Simulation summary

DFT (r2SCAN) gives a dilute Mg impurity in Ti4BN2 [Cmcm] an enthalpy of solution of Mg substituting for Ti of 1.60 eV, a solution energy of Mg on the Ti site at saturation of 1.60 eV and a change in supercell volume on replacing one titanium atom with magnesium of 1.6 Å^3.